Relaxed structures from a DFT study of an N vacancy near the interface of SiO2 on GaN(1-100)

They can include metastable forms and reference structures, such as a clean host or a free molecule. Learned potentials proposed many of the starting structures, and made any amorphous part.

A periodic cell (Ga160H8N159O140Si70, charge +1), relaxed in HSE06:
537
Lattice="12.7344 10.3688 0 -12.7344 10.3688 0 -0.7418 0.9081 25.2844" pbc="T T T"
N -1.845 4.7 0.422
N -1.839 15.071 0.425
Ga -1.831 2.724 0.593
N 4.578 4.837 0.639
Ga -1.805 7.934 0.648
Ga 1.392 8.044 0.605
N 10.853 9.886 0.645
N -11.27 10.033 0.607
N 1.462 10.035 0.606
Ga -1.829 13.098 0.6
N 4.57 15.203 0.634
Ga 1.394 18.411 0.61
Ga 1.404 2.792 0.686
N -5.026 4.61 0.704
N 1.396 4.745 0.669
Ga -5.001 8.018 0.696
Ga 7.741 8.017 0.698
N -1.883 9.89 0.652
Ga 1.404 13.163 0.691
N -5.017 14.978 0.704
N 1.395 15.115 0.678
Ga -1.801 18.302 0.657
Ga -8.185 8.054 0.806
Ga 4.554 8.059 0.806
N -8.111 10.009 0.832
N 4.622 10.012 0.833
Ga -8.139 13.247 0.805
Ga 4.592 13.247 0.807
N -5.036 9.987 0.909
N 7.697 9.985 0.908
Ga -5.001 13.064 0.943
Ga 7.729 13.064 0.94
Ga -0.215 0.235 1.494
Ga -3.402 5.362 1.542
Ga -0.254 5.422 1.463
Ga -0.216 10.608 1.496
Ga -3.394 15.731 1.548
Ga -0.252 15.792 1.476
N -0.224 2.185 1.571
Ga 2.969 5.479 1.589
N -3.396 7.311 1.623
N -0.188 7.375 1.582
N -0.223 12.557 1.58
Ga 2.967 15.847 1.599
N -3.391 17.679 1.632
N -0.184 17.744 1.595
Ga -6.569 5.425 1.653
Ga 6.175 5.425 1.653
N -6.577 7.368 1.691
N 2.921 7.42 1.667
N 6.163 7.368 1.687
Ga -9.747 10.648 1.692
Ga -3.388 10.581 1.724
Ga 9.348 10.578 1.72
Ga 2.986 10.651 1.692
N -3.329 12.525 1.73
N 9.402 12.522 1.724
N -9.751 12.599 1.683
N 2.981 12.601 1.69
N 2.92 17.788 1.679
Ga -6.587 10.634 1.838
Ga 6.148 10.637 1.838
N -6.62 12.573 1.835
N 6.112 12.575 1.837
N -0.234 4.783 3.342
Ga -0.226 2.819 3.408
N -3.394 4.773 3.415
N 2.974 4.808 3.43
Ga -0.208 8.006 3.411
N -0.208 9.971 3.377
Ga -0.224 13.192 3.418
N -3.384 15.143 3.424
N -0.229 15.154 3.357
N 2.97 15.179 3.442
Ga -0.203 18.373 3.428
N -0.208 20.338 3.376
Ga -3.366 2.82 3.516
Ga 2.969 2.851 3.498
Ga -9.793 8.023 3.505
Ga -6.577 7.998 3.526
Ga -3.391 7.971 3.456
Ga 2.944 8.024 3.49
Ga 6.163 8 3.518
Ga 9.351 7.969 3.468
N -3.383 9.93 3.528
N 9.35 9.928 3.525
N -9.767 9.98 3.502
N 2.965 9.982 3.501
Ga -3.361 13.191 3.523
Ga 2.966 13.223 3.506
N -6.575 15.169 3.494
N 6.149 15.171 3.498
N -6.583 9.948 3.614
N 6.148 9.949 3.613
Ga -6.582 13.219 3.606
Ga 6.147 13.221 3.608
Ga -1.795 5.417 4.33
Ga 1.35 5.424 4.319
Ga 1.352 15.796 4.344
N -1.775 2.177 4.405
N 1.356 2.203 4.371
Ga -4.969 5.422 4.388
Ga 4.551 5.441 4.388
N -8.194 7.387 4.432
N -4.971 7.367 4.425
N -1.784 7.367 4.373
N 1.354 7.376 4.388
N 4.543 7.387 4.412
N 7.762 7.366 4.427
Ga -11.382 10.615 4.366
Ga -1.771 10.593 4.379
Ga 1.351 10.618 4.365
Ga 10.962 10.589 4.377
N -1.771 12.55 4.417
N 1.356 12.573 4.386
N 7.773 12.556 4.449
Ga -4.964 15.79 4.392
Ga -1.788 15.787 4.35
Ga 4.546 15.811 4.405
N -1.778 17.737 4.395
N 1.356 17.748 4.419
Ga -8.194 10.614 4.456
Ga -4.963 10.596 4.455
Ga 4.539 10.618 4.455
Ga 7.77 10.596 4.451
N -8.196 12.569 4.455
N -4.957 12.556 4.453
N 4.535 12.572 4.463
Ga -1.799 2.826 6.225
Ga 1.362 2.832 6.203
N -4.977 4.787 6.234
N -1.809 4.782 6.184
N 1.362 4.787 6.173
N 4.566 4.794 6.227
Ga -1.793 8.01 6.206
Ga 1.366 8.012 6.21
Ga 4.553 8.021 6.244
N -11.366 9.976 6.212
N -1.782 9.963 6.227
N 1.366 9.967 6.21
N 10.949 9.963 6.224
Ga -1.79 13.195 6.241
Ga 1.362 13.2 6.222
N -4.972 15.156 6.238
N -1.795 15.152 6.207
N 1.364 15.156 6.2
N 4.556 15.164 6.247
Ga -1.781 18.377 6.235
Ga -8.187 8.019 6.27
Ga -4.976 8.011 6.26
Ga 7.756 8.01 6.261
N -8.187 9.971 6.276
N -4.97 9.963 6.284
N 4.543 9.969 6.275
N 7.756 9.962 6.278
Ga -8.178 13.209 6.265
Ga -4.964 13.201 6.272
Ga 4.549 13.21 6.276
Ga 7.764 13.201 6.268
Ga 1.37 18.388 6.251
N -0.217 2.196 7.145
Ga -3.38 5.421 7.145
Ga -0.226 5.418 7.105
Ga 2.954 5.427 7.098
N -0.211 7.368 7.143
N 2.954 7.377 7.149
N -9.784 12.572 7.139
Ga -6.572 15.798 7.146
Ga 2.949 15.803 7.142
Ga -0.207 20.976 7.15
N -6.583 7.381 7.175
N -3.364 7.375 7.161
N 6.138 7.38 7.172
Ga -9.786 10.614 7.156
Ga -6.582 10.611 7.159
Ga -3.366 10.606 7.161
Ga -0.202 10.593 7.157
Ga 2.941 10.599 7.157
Ga 6.149 10.609 7.158
Ga 9.361 10.606 7.154
N -0.212 12.549 7.168
N -6.571 12.57 7.165
N -3.374 12.562 7.19
N 2.948 12.555 7.156
N 6.16 12.566 7.168
N 9.354 12.563 7.18
Ga -3.376 15.79 7.155
Ga -0.215 15.795 7.15
Ga 6.164 15.798 7.153
N -3.373 17.743 7.162
N -0.2 17.748 7.207
N 2.953 17.756 7.207
N 2.951 4.818 8.945
Ga -0.224 2.842 8.963
N -3.38 4.793 8.993
N -0.227 4.807 8.961
Ga -6.58 8.024 9.008
Ga -3.338 8.018 8.987
Ga -0.123 7.96 8.989
Ga 2.883 7.977 8.998
Ga 6.113 8.021 9.005
N -0.186 9.921 9.001
N 2.94 9.929 8.994
N -9.777 9.983 8.989
N -6.585 9.976 8.985
N -3.363 9.972 9.003
N 6.136 9.967 8.985
N 9.348 9.978 8.99
Ga -9.778 13.219 8.954
Ga -6.569 13.22 8.988
Ga -3.385 13.204 9.023
Ga -0.217 13.2 8.987
Ga 2.958 13.204 8.972
Ga 6.163 13.213 8.991
Ga 9.341 13.208 9.013
N -6.575 15.177 8.995
N -3.381 15.156 9.004
N -0.218 15.158 8.999
N 2.952 15.163 8.98
N 6.172 15.168 8.998
Ga -3.375 18.391 8.988
N -0.203 20.343 8.987
Ga -0.182 18.393 9.053
Ga 2.959 18.405 9.056
N 1.368 2.198 9.847
Ga 1.361 5.551 9.809
N -1.799 2.212 9.929
Ga -4.961 5.414 9.936
Ga -1.803 5.412 9.94
Ga 4.544 5.45 9.871
N -4.946 7.37 9.868
N 7.739 7.37 9.863
Ga -11.354 10.596 9.929
Ga -8.183 10.612 9.9
Ga -4.993 10.633 9.867
Ga -1.77 10.594 9.918
Ga 1.385 10.552 9.943
Ga 4.544 10.586 9.898
Ga 7.734 10.631 9.87
Ga 10.946 10.617 9.899
N 1.373 12.523 9.877
N 4.562 12.55 9.87
N -8.173 12.579 9.864
N -4.993 12.59 9.95
N -1.791 12.557 9.95
Ga -4.971 15.784 9.93
Ga 1.369 15.834 9.911
Ga 4.559 15.82 9.873
N -1.786 17.744 9.949
N -8.178 7.403 9.98
N -1.72 7.371 9.96
N 4.471 7.404 9.996
N 7.74 12.589 9.952
Ga -1.803 15.791 9.95
N 1.401 17.778 10.079
Ga 1.378 2.926 11.603
N 1.364 4.942 11.64
Ga -4.947 8.049 11.65
Ga 7.762 8.047 11.646
Ga 1.387 13.258 11.636
N 4.542 4.845 11.684
N -8.202 9.983 11.72
N -5.01 9.995 11.667
N 4.541 9.982 11.729
N 7.723 9.991 11.67
N 10.955 9.968 11.716
Ga -8.187 13.246 11.662
Ga 4.57 13.234 11.661
N 1.362 15.211 11.724
N 4.567 15.186 11.679
Ga -1.794 2.856 11.764
N -4.938 4.795 11.804
N -1.833 4.806 11.793
Ga -8.155 8.046 11.841
Ga -1.743 8.005 11.787
N 1.402 9.922 11.786
N -11.342 9.95 11.752
N -1.764 9.957 11.764
Ga -5.025 13.223 11.806
Ga -1.793 13.238 11.775
Ga 7.721 13.219 11.812
N -4.955 15.165 11.792
N -1.827 15.179 11.808
Ga -1.774 18.386 11.768
Ga 4.551 8.059 11.863
Ga 1.414 18.398 12.01
N -9.798 12.641 12.502
N 2.962 12.624 12.527
N -0.152 2.177 12.589
Ga 2.96 5.463 12.645
N -6.475 7.354 12.606
N 6.225 7.356 12.619
Ga -3.42 10.612 12.576
Ga 9.334 10.594 12.579
N -3.395 12.539 12.632
N -0.154 12.534 12.618
N 9.344 12.527 12.633
Ga -6.592 15.767 12.647
N -3.417 17.808 12.639
Ga -0.211 5.359 12.716
N -3.388 7.453 12.673
Ga -9.775 10.647 12.706
Ga -6.603 10.57 12.657
Ga -0.198 10.596 12.678
Ga 6.153 10.565 12.669
Ga 3.008 10.681 12.703
N -6.647 12.536 12.718
N 6.099 12.526 12.726
Ga 2.99 15.803 12.651
Ga 6.152 15.766 12.651
Ga -0.194 20.935 12.678
Ga -3.386 5.459 12.824
Ga 1.401 8.319 12.845
Ga -0.214 15.748 12.76
Ga -3.399 15.828 12.807
N -0.238 17.703 12.903
N -0.277 7.27 12.994
N 3.106 17.757 13.098
N 3.103 7.416 13.259
H -3.373 12.806 13.617
H 9.378 12.788 13.618
O 2.826 4.485 14.13
Si -9.856 13.268 14.146
Si 0.042 2.771 14.228
O -0.169 4.351 14.223
Si -6.368 7.992 14.249
O 0.128 9.417 14.182
O -6.646 9.56 14.175
O 6.086 9.552 14.188
O -3.592 9.834 14.181
O 9.17 9.794 14.176
H 2.876 10.221 14.161
H -9.828 10.328 14.193
Si 2.908 13.264 14.17
O -6.756 14.804 14.174
O 2.884 14.843 14.154
O 5.994 14.795 14.178
Si -3.505 18.571 14.243
O -0.217 20.001 14.25
Si 6.388 7.988 14.266
Si -3.535 8.243 14.261
Si 0.053 13.133 14.256
Si -6.984 13.235 14.325
Si 5.767 13.228 14.333
O -0.207 14.703 14.259
Si -0.575 18.466 14.507
O -3.241 5.11 14.611
Si -0.606 7.992 14.595
O -3.32 15.436 14.584
O 1.508 2.311 14.77
O 1.528 12.684 14.784
O 4.281 12.741 14.816
O -8.476 12.775 14.802
O -7.523 7.096 14.933
O -4.91 7.647 14.891
O 7.846 7.629 14.882
Si 3.635 17.87 14.884
O -2.12 18.142 14.923
O -1.08 1.943 15.037
O 5.273 7.081 15.006
Si 3.704 7.465 15
O -2.151 7.915 15.016
O -1.023 12.221 15.048
O -6.082 12.55 15.439
O 6.67 12.55 15.448
O -9.04 8.932 15.681
O 3.721 8.916 15.745
O 0.114 7.287 15.832
O 2.852 16.835 15.834
O 0.166 17.777 15.754
O 2.908 6.43 15.936
Si -3.4 15.074 16.147
Si -3.356 4.738 16.174
O -4.818 4.16 16.508
O -2.406 13.846 16.474
O -4.861 14.527 16.534
Si -1.359 2.305 16.585
O -2.337 3.556 16.581
Si -1.393 12.633 16.571
Si -5.495 13.092 16.84
Si 7.289 13.094 16.833
O 8.274 11.873 17.122
O -4.528 11.866 17.171
O 0.039 2.725 17.257
O -3.089 5.891 17.271
Si -8.834 9.173 17.291
Si 3.915 9.181 17.35
O -0.033 13.115 17.277
O -3.077 16.194 17.26
O -1.996 11.369 17.363
O 10.786 11.409 17.39
Si 0.099 17.968 17.376
Si 0.113 7.552 17.452
Si 2.786 16.794 17.466
Si 2.822 6.415 17.567
O 0.445 9.13 17.567
O 0.404 19.541 17.587
O -9.937 10.3 17.652
O 2.807 10.312 17.686
O 1.245 16.963 17.921
O 1.272 6.569 18
O -9.103 7.715 17.956
O 3.64 7.731 18.033
O -7.448 9.633 18.012
O 5.306 9.643 18.043
O -6.481 13.341 18.075
O 6.339 13.33 18.096
O 3.417 15.472 18.138
O 3.466 5.109 18.244
Si -3.388 11.453 18.192
Si 9.375 11.452 18.183
O -1.251 17.665 18.183
O -1.233 7.293 18.268
Si -11.288 9.996 18.49
Si 1.443 9.99 18.495
Si -2.607 16.908 18.625
Si -2.613 6.546 18.664
Si 0.438 2.512 18.807
O -3.717 10.04 18.817
O 9.026 10.031 18.779
Si 0.421 12.881 18.808
O 0.769 11.329 19.03
O 1.652 3.475 19.103
O -11.912 11.345 19.066
O 1.669 13.805 19.072
O -3.793 17.889 19.107
O -3.79 7.526 19.156
O -3.274 12.627 19.298
O 9.431 12.602 19.319
Si 3.109 14.404 19.326
Si 3.105 4.015 19.395
O -8.589 13.166 19.445
O 4.175 13.207 19.38
Si -7 12.933 19.541
Si 5.752 12.939 19.54
Si -7.103 9.856 19.608
Si 5.644 9.855 19.642
O 1.837 9.028 19.702
O 1.847 19.385 19.683
O -0.778 2.946 19.754
Si 8.57 8.906 19.826
O -6.676 11.393 19.843
O -0.754 13.32 19.802
Si -4.184 8.915 19.856
O 6.036 11.398 19.876
O -2.299 15.993 19.947
O -2.308 5.6 19.959
O -5.797 8.987 20.056
O 6.96 8.994 20.065
Si -2.127 2.392 20.423
Si -2.126 12.776 20.432
O 4.323 9.546 20.549
O -8.419 9.578 20.528
O -6.331 13.795 20.742
Si -9.811 8.787 20.844
O 6.397 13.787 20.761
O 3.106 15.067 20.789
O 3.099 4.661 20.863
O 3.293 7.223 20.921
Si 2.919 8.772 20.856
O 10.914 11.279 20.949
O 3.326 17.617 20.919
O -1.85 11.292 20.968
O -4.571 5.325 21.176
O 5.46 5.811 21.233
O -3.312 9.113 21.222
O 9.45 9.097 21.186
O -4.575 15.716 21.159
O 5.471 16.18 21.227
Si -2.975 5.067 21.344
Si -2.976 15.462 21.329
O -2.642 3.486 21.484
Si 3.865 5.881 21.549
O -2.658 13.878 21.476
Si -6.045 15.165 21.546
Si 3.873 16.259 21.525
Si 6.687 15.158 21.557
O -0.676 8.999 21.778
Si -2.021 9.922 21.801
O -0.665 19.355 21.782
Si -2.007 20.281 21.786
O 2.064 9.15 22.16
O -10.667 9.158 22.15
O -2.393 5.744 22.727
O -2.392 16.131 22.718
Si 0.581 9.294 22.796
Si 0.589 19.658 22.798
O 3.479 5.799 23.127
O -12.419 10.872 23.127
O 0.317 10.879 23.121
O 3.481 16.162 23.104
O -6.025 15.054 23.169
O 6.694 15.051 23.179
O -2.206 10.427 23.317
O 10.519 10.425 23.297
O -4.521 11.043 23.836
O 8.209 11.039 23.834
O -7.305 11.073 23.896
O 5.426 11.071 23.897
O -10.104 11.262 23.855
O 2.629 11.263 23.856
O -4.468 6.606 23.959
O -4.46 16.978 23.962
Si -2.863 6.459 24.112
O -7.11 6.819 24.14
O 5.634 6.817 24.141
Si -2.855 16.833 24.112
O 0.545 8.433 24.156
O 0.557 18.799 24.16
Si -5.84 5.857 24.26
Si -2.99 11.405 24.294
Si 9.743 11.399 24.285
Si -11.637 11.657 24.268
Si 1.097 11.66 24.268
Si -5.83 16.224 24.258
O -2.647 2.592 24.37
O 0.787 2.848 24.371
Si 4.045 6.625 24.38
O -2.297 7.916 24.374
O -2.643 12.967 24.375
O 0.788 13.221 24.375
Si 4.033 16.986 24.369
O -2.289 18.288 24.382
O -9.263 8.093 24.529
O 3.486 8.102 24.527
H -5.705 8.734 24.466
H 7.045 8.731 24.469
Si 6.859 11.536 24.55
Si -8.702 11.67 24.508
Si 4.031 11.671 24.508
Si -5.873 11.539 24.55
O -8.655 13.262 24.552
O 4.076 13.263 24.553
O -5.78 13.11 24.666
O 6.95 13.107 24.665
H 0.686 5.987 24.988
H 0.685 16.36 24.998
